We ran ωB97X-D3(BJ) on the gas-phase ligand-exchange reaction MoF6 + Si2H6 → MoHF5 + SiH3SiH2F and found that its reacting Mo-F bond length in reactant 1 is 1.82 Å, its Mayer bond index for the Mo-F bond that reacts in the first reactant is 0.97, its Hirshfeld charge of Mo in the first reactant is 1.15 e, its r(Si-H) for the reacting bond of reactant 2 is 1.49 Å, its Mayer bond order of the second reactant's reacting silicon–hydrogen bond is 0.95 and its q(Si) (Hirshfeld, reacting atom of reactant 2) is 0.2 e.
When the gas-phase ligand-exchange reaction MoOF4 + AlCl3 → MoOClF3 + AlCl2F is calculated with ωB97X-D3(BJ), the reacting Mo-F bond length in reactant 1 is 1.84 Å, the Mayer bond index for the Mo-F bond that reacts in the first reactant is 0.90, the Hirshfeld charge of Mo in the first reactant is 1.13 e, the r(Al-Cl) for the reacting bond of reactant 2 is 2.07 Å, the Mayer bond order of the second reactant's reacting aluminum–chlorine bond is 1.27 and the Al Hirshfeld charge (reactant 2) is 0.54 e.
When the gas-phase reaction MoF6 + Si(NH2)(OSiH3)3 → Mo(NH2)F5 + SiF(OSiH3)3 (second reactant: a molecular model of an amino group on oxide; surface modeled: silicon oxynitride) is calculated with ωB97X-D3(BJ), the reacting Mo-F bond length in reactant 1 is 1.82 Å, the Mayer bond index for the Mo-F bond that reacts in the first reactant is 0.97, the Hirshfeld charge of Mo in the first reactant is 1.15 e, the r(Si-N) for the reacting bond of reactant 2 is 1.70 Å, the Mayer bond order of the second reactant's reacting silicon–nitrogen bond is 1.31 and the q(Si) (Hirshfeld, reacting atom of reactant 2) is 0.58 e.
When the product-complex minimum on the gas-phase potential energy surface for the protolysis MoF6 + N2H4 → Mo(NH2NH)F5 + HF (singlet state) is calculated with ωB97X-D3(BJ), the Mo–F distance (bond broken in the reaction) is 3.72 Å, the Mayer bond order of the Mo–F bond broken in the reaction is 0.00, the H–N distance (bond broken in the reaction) is 3.81 Å, the Mayer bond order of the H–N bond broken in the reaction is 0.00, the Mo–N distance (bond formed in the reaction) is 2.01 Å and the Mayer bond order for the molybdenum–nitrogen bond established in the course of the reaction is 1.67.
We ran ωB97X-V on the saddle point for the gas-phase MoOF4 + AlH(CH3)2 → MoH(O)F3 + Al(CH3)2F ligand-exchange reaction (step 2 of 2 on the singlet surface) and found that its Mo–F distance (bond broken in the reaction) is 2.19 Å, its Mayer bond order of the Mo–F bond broken in the reaction is 0.29, its Al–H distance (bond broken in the reaction) is 2.11 Å, its Mayer bond order of the Al–H bond broken in the reaction is 0.11, its Mo–H distance (bond formed in the reaction) is 1.71 Å and its Mayer bond order for the molybdenum–hydrogen bond established in the course of the reaction is 0.84.
We ran ωB97X-D3(BJ) on the gas-phase reaction MoOF4 + Si(OSiH3)3 → MoOF3 + SiF(OSiH3)3 (second reactant: a molecular model of an E′ centre, which is a threefold Si with an unpaired electron; surface modeled: silica) and found that its reacting Mo-F bond length in reactant 1 is 1.84 Å, its Mayer bond index for the Mo-F bond that reacts in the first reactant is 0.90 and its Hirshfeld charge of Mo in the first reactant is 1.13 e.
When the gas-phase reaction MoOF4 + Si(NH2)(OSiH3)3 → MoO(NH2)F3 + SiF(OSiH3)3 (second reactant: a molecular model of an amino group on oxide; surface modeled: silicon oxynitride) is calculated with ωB97X-D3(BJ), the reacting Mo-F bond length in reactant 1 is 1.84 Å, the Mayer bond index for the Mo-F bond that reacts in the first reactant is 0.90, the Hirshfeld charge of Mo in the first reactant is 1.13 e, the r(Si-N) for the reacting bond of reactant 2 is 1.70 Å, the Mayer bond order of the second reactant's reacting silicon–nitrogen bond is 1.31 and the q(Si) (Hirshfeld, reacting atom of reactant 2) is 0.58 e.
When the prereaction complex for gas-phase formation of MoO(NHSi(OSiH3)3)F3 and HF from MoOF4 and Si(NH2)(OSiH3)3 (singlet; second reactant: a molecular model of an amino group on oxide; surface modeled: silicon oxynitride) is calculated with ωB97X-D3(BJ), the Mo–F distance (bond broken in the reaction) is 1.85 Å, the Mayer bond order of the Mo–F bond broken in the reaction is 0.91, the H–N distance (bond broken in the reaction) is 1.02 Å, the Mayer bond order of the H–N bond broken in the reaction is 0.91, the Mo–N distance (bond formed in the reaction) is 2.41 Å and the Mayer bond order for the molybdenum–nitrogen bond established in the course of the reaction is 0.40.
When the gas-phase reaction MoF6 + H2O2 → Mo(OOH)F5 + HF is calculated with ωB97X-D3(BJ), the reacting Mo-F bond length in reactant 1 is 1.82 Å, the Mayer bond index for the Mo-F bond that reacts in the first reactant is 0.97, the Hirshfeld charge of Mo in the first reactant is 1.15 e, the r(H-O) for the reacting bond of reactant 2 is 0.97 Å and the Mayer bond order of the second reactant's reacting hydrogen–oxygen bond is 0.98.
We ran ωB97X-D3(BJ) on the transition state of the gas-phase reaction MoF6 + C6H5OH → Mo(OC6H5)F5 + HF (singlet path; second reactant: a molecular model of a phenolic hydroxyl; surface modeled: an oxidised carbon mask, or a resist) and found that its d(Mo–F) of the breaking bond is 2.23 Å, its Mayer bond order (MBO) of the Mo–F bond being broken is 0.47, its d(H–O) of the breaking bond is 1.28 Å, its Mayer bond order (MBO) of the H–O bond being broken is 0.34, its d(Mo–O) of the forming bond is 2.06 Å and its Mayer bond order (MBO) of the Mo–O bond being formed is 0.71.
When the insertion reaction MoO2F2 + SiF2 → MoO2(SiF3)F in the gas phase is calculated with ωB97X-D3(BJ), the reacting Mo-F bond length in reactant 1 is 1.84 Å, the Mayer bond index for the Mo-F bond that reacts in the first reactant is 0.82 and the Hirshfeld charge of Mo in the first reactant is 1.10 e.
When the gas-phase reaction MoOF4 + Si(OCH3)(OSiH3)3 → MoO(OSi(OSiH3)3)F3 + CH3F (second reactant: a molecular model of a methoxy group; surface modeled: silica) is calculated with ωB97X-D3(BJ), the reacting Mo-F bond length in reactant 1 is 1.84 Å, the Mayer bond index for the Mo-F bond that reacts in the first reactant is 0.90, the Hirshfeld charge of Mo in the first reactant is 1.13 e, the r(C-O) for the reacting bond of reactant 2 is 1.42 Å, the Mayer bond order of the second reactant's reacting carbon–oxygen bond is 0.87 and the C Hirshfeld charge (reactant 2) is -0.02 e.
We ran ωB97X-D3(BJ) on the MoF6·(CH3)3CNH2 adduct preceding gas-phase protolysis to Mo((CH3)3CNH)F5 and HF (singlet state) and found that its Mo–F distance (bond broken in the reaction) is 1.86 Å, its Mayer bond order of the Mo–F bond broken in the reaction is 0.94, its H–N distance (bond broken in the reaction) is 1.02 Å, its Mayer bond order of the H–N bond broken in the reaction is 0.95, its Mo–N distance (bond formed in the reaction) is 2.29 Å and its Mayer bond order for the molybdenum–nitrogen bond established in the course of the reaction is 0.57.
We ran ωB97X-D3(BJ) on the reactant-complex minimum on the gas-phase potential energy surface for MoOF4 + HOSiH2OSiH2OH → MoO(OSiH2OSiH2OH)F3 + HF (singlet; second reactant: a molecular model of a pair of neighbouring silanols; surface modeled: silica) and found that its Mo–F distance (bond broken in the reaction) is 1.88 Å, its Mayer bond order of the Mo–F bond broken in the reaction is 0.79, its H–O distance (bond broken in the reaction) is 0.97 Å, its Mayer bond order of the H–O bond broken in the reaction is 0.90, its Mo–O distance (bond formed in the reaction) is 2.37 Å and its Mayer bond order for the molybdenum–oxygen bond established in the course of the reaction is 0.28.
When the post-reaction complex for the gas-phase ligand metathesis MoOF4 + AlCl3 → MoOClF3 + AlCl2F (singlet state) is calculated with ωB97X-V, the Mo–F distance (bond broken in the reaction) is 2.25 Å, the Mayer bond order of the Mo–F bond broken in the reaction is 0.29, the Al–Cl distance (bond broken in the reaction) is 4.76 Å, the Mayer bond order of the Al–Cl bond broken in the reaction is 0.00, the Mo–Cl distance (bond formed in the reaction) is 2.21 Å and the Mayer bond order for the molybdenum–chlorine bond established in the course of the reaction is 1.19.
When the gas-phase silylation reaction MoO2F2 + Si2H6 → MoO2(SiH3)F + SiH3F is calculated with ωB97X-D3(BJ), the reacting Mo-F bond length in reactant 1 is 1.84 Å, the Mayer bond index for the Mo-F bond that reacts in the first reactant is 0.82, the Hirshfeld charge of Mo in the first reactant is 1.10 e, the reactive silicon–silicon bond length in the second reactant is 2.33 Å, the bond order (Mayer) of the second reactant's Si-Si bond involved in the reaction is 0.95 and the q(Si) (Hirshfeld, reacting atom of reactant 2) is 0.2 e.
When an intermediate of the gas-phase ligand exchange MoF6 + Al(N(CH3)2)3 → Mo(N(CH3)2)F5 + Al(N(CH3)2)2F (singlet, with both the reactant and the product bonds) is calculated with ωB97X-D3(BJ), the Mo–F distance (bond broken in the reaction) is 2.17 Å, the Mayer bond order of the Mo–F bond broken in the reaction is 0.41, the Al–N distance (bond broken in the reaction) is 1.99 Å, the Mayer bond order of the Al–N bond broken in the reaction is 0.52, the Mo–N distance (bond formed in the reaction) is 2.17 Å and the Mayer bond order for the molybdenum–nitrogen bond established in the course of the reaction is 0.79.
We ran ωB97X-D3(BJ) on the gas-phase reaction MoH2Cp2 + SiF(OSiH3)3 → MoHCp2F + SiH(OSiH3)3 (second reactant: a molecular model of a fluoride; surface modeled: silica) and found that its length of the newly formed Mo–F bond in the first product is 2.01 Å, its Mayer bond order of the first product's new molybdenum–fluorine bond is 0.69, its Hirshfeld charge of Mo in the first product is 0.48 e, its d(Si–H) of the new bond in the second product is 1.47 Å, its Mayer's bond order for the new silicon-hydrogen bond in the second-listed product is 0.97 and its Hirshfeld atomic charge of silicon at the reaction centre in the second product is 0.56 e.
We ran ωB97X-D3(BJ) on the pre-reactive complex for gas-phase ligand exchange between MoOF4 and AlCl3 to form MoOClF3 and AlCl2F (singlet state) and found that its Mo–F distance (bond broken in the reaction) is 1.97 Å, its Mayer bond order of the Mo–F bond broken in the reaction is 0.49, its Al–Cl distance (bond broken in the reaction) is 2.10 Å, its Mayer bond order of the Al–Cl bond broken in the reaction is 1.14, its Mo–Cl distance (bond formed in the reaction) is 3.83 Å and its Mayer bond order for the molybdenum–chlorine bond established in the course of the reaction is 0.05.
We ran ωB97X-D3(BJ) on the pre-reactive complex for gas-phase ligand exchange between MoO2F2 and BH3 to form MoH(O)2F and BH2F (singlet state) and found that its Mo–F distance (bond broken in the reaction) is 1.85 Å, its Mayer bond order of the Mo–F bond broken in the reaction is 0.87, its B–H distance (bond broken in the reaction) is 1.36 Å, its Mayer bond order of the B–H bond broken in the reaction is 0.47, its Mo–H distance (bond formed in the reaction) is 1.85 Å and its Mayer bond order for the molybdenum–hydrogen bond established in the course of the reaction is 0.49.
When the gas-phase reaction MoF6 + Si(NH2)4 → Mo(NHSi(NH2)3)F5 + HF (second reactant: a molecular model of an amino group; surface modeled: silicon nitride) is calculated with ωB97X-D3(BJ), the reacting Mo-F bond length in reactant 1 is 1.82 Å, the Mayer bond index for the Mo-F bond that reacts in the first reactant is 0.97, the Hirshfeld charge of Mo in the first reactant is 1.15 e, the r(H-N) for the reacting bond of reactant 2 is 1.01 Å and the Mayer bond order of the second reactant's reacting hydrogen–nitrogen bond is 0.95.
When the gas-phase ligand exchange MoF6 + Zn(C2H5)2 → Mo(C2H5)F5 + Zn(C2H5)F is calculated with ωB97X-D3(BJ), the reacting Mo-F bond length in reactant 1 is 1.82 Å, the Mayer bond index for the Mo-F bond that reacts in the first reactant is 0.97, the Hirshfeld charge of Mo in the first reactant is 1.15 e, the r(Zn-C) for the reacting bond of reactant 2 is 1.96 Å, the Mayer bond order of the second reactant's reacting zinc–carbon bond is 0.97 and the Zn Hirshfeld charge (reactant 2) is 0.48 e.
When gaseous MoF2Cl2⁻ (quartet, anion of: dichlorodifluoromolybdenum) is calculated with ωB97X-D3(BJ), the distance from central Mo to ligand F is 1.895 Å, the distance from central Mo to ligand Cl is 2.402 Å, the bond angle ∠(Cl–Mo–Cl) is 150 deg, the Cl–Mo–F valence angle is 96 deg and the bond angle ∠(F–Mo–F) is 130 deg.
When the reactant-complex minimum on the gas-phase potential energy surface for MoF6 + Si(NH2)(OSiH3)3 → Mo(NH2)F5 + SiF(OSiH3)3 (singlet; second reactant: a molecular model of an amino group on oxide; surface modeled: silicon oxynitride) is calculated with ωB97X-D3(BJ), the Mo–F distance (bond broken in the reaction) is 1.88 Å, the Mayer bond order of the Mo–F bond broken in the reaction is 0.84, the Si–N distance (bond broken in the reaction) is 1.79 Å, the Mayer bond order of the Si–N bond broken in the reaction is 0.94, the Mo–N distance (bond formed in the reaction) is 2.25 Å and the Mayer bond order for the molybdenum–nitrogen bond established in the course of the reaction is 0.62.
When the transition state of the gas-phase reaction MoOF4 + SiF(OH)(OSiH3)2 → MoO(OSiF(OSiH3)2)F3 + HF (singlet path; second reactant: a molecular model of a silanol beside a fluoride; surface modeled: silica) is calculated with ωB97X-V, the d(Mo–F) of the breaking bond is 2.17 Å, the Mayer bond order (MBO) of the Mo–F bond being broken is 0.44, the d(H–O) of the breaking bond is 1.17 Å, the Mayer bond order (MBO) of the H–O bond being broken is 0.49, the d(Mo–O) of the forming bond is 2.06 Å and the Mayer bond order (MBO) of the Mo–O bond being formed is 0.60.
We ran ωB97X-D3(BJ) on the gas-phase ligand-exchange reaction MoF6 + Al(C2H5)3 → Mo(C2H5)F5 + Al(C2H5)2F and found that its reacting Mo-F bond length in reactant 1 is 1.82 Å, its Mayer bond index for the Mo-F bond that reacts in the first reactant is 0.97, its Hirshfeld charge of Mo in the first reactant is 1.15 e, its r(Al-C) for the reacting bond of reactant 2 is 1.96 Å, its Mayer bond order of the second reactant's reacting aluminum–carbon bond is 1.03 and its Al Hirshfeld charge (reactant 2) is 0.57 e.
When the reactant complex of the gas-phase insertion MoOF4 + SiCl2 → MoO(SiCl2F)F3 (singlet) is calculated with ωB97X-D3(BJ), the Mo–F distance (bond broken in the reaction) is 2.02 Å, the Mayer bond order of the Mo–F bond broken in the reaction is 0.44, the Mo–Si distance (bond formed in the reaction) is 3.36 Å, the Mayer bond order for the molybdenum–silicon bond established in the course of the reaction is 0.04, the Si–F distance (bond formed in the reaction) is 1.92 Å and the Mayer bond order for the silicon–fluorine bond established in the course of the reaction is 0.45.
We ran ωB97X-D3(BJ) on the product complex of the gas-phase ligand exchange MoO2F2 + Al(CH3)3 → MoO2(CH3)F + Al(CH3)2F (singlet) and found that its Mo–F distance (bond broken in the reaction) is 2.27 Å, its Mayer bond order of the Mo–F bond broken in the reaction is 0.28, its Al–C distance (bond broken in the reaction) is 3.79 Å, its Mayer bond order of the Al–C bond broken in the reaction is 0.00, its Mo–C distance (bond formed in the reaction) is 2.08 Å and its Mayer bond order for the molybdenum–carbon bond established in the course of the reaction is 1.16.
We ran ωB97X-D3(BJ) on the product complex (PC) for the abstraction MoF6(g) + CH3(g) → MoF5(g) + CH3F(g) (spin doublet) and found that its Mo–F distance (bond broken in the reaction) is 2.29 Å, its Mayer bond order of the Mo–F bond broken in the reaction is 0.20, its C–F distance (bond formed in the reaction) is 1.43 Å and its Mayer bond order for the carbon–fluorine bond established in the course of the reaction is 0.74.
We ran ωB97X-D3(BJ) on the TS of the protolysis MoF6(g) + H2O2(g) → Mo(OOH)F5(g) + HF(g) (on the singlet potential energy surface) and found that its d(Mo–F) of the breaking bond is 2.20 Å, its Mayer bond order (MBO) of the Mo–F bond being broken is 0.48, its d(H–O) of the breaking bond is 1.28 Å, its Mayer bond order (MBO) of the H–O bond being broken is 0.37, its d(Mo–O) of the forming bond is 2.11 Å and its Mayer bond order (MBO) of the Mo–O bond being formed is 0.78.
We ran PBE0-D3(BJ) on gaseous MoFCl4 and found that its R(Mo-F), central atom-ligand is 1.805 Å, its shortest Mo-Cl distance, centre to ligand is 2.216 Å, its longest Mo–Cl coordination distance at the Mo center is 2.291 Å, its intrinsic atomic orbital (IAO) charge of the central Mo atom is 1.41 e and its q(Mo) of the central atom from Bader analysis is 2.27 e.
We ran ωB97X-D3(BJ) on the gas-phase reaction MoOF4 + Si(OH)(NH2)3 → MoO(OSi(NH2)3)F3 + HF (second reactant: a molecular model of a silanol on nitride; surface modeled: silicon nitride) and found that its reacting Mo-F bond length in reactant 1 is 1.84 Å, its Mayer bond index for the Mo-F bond that reacts in the first reactant is 0.90, its Hirshfeld charge of Mo in the first reactant is 1.13 e, its r(H-O) for the reacting bond of reactant 2 is 0.96 Å and its Mayer bond order of the second reactant's reacting hydrogen–oxygen bond is 0.94.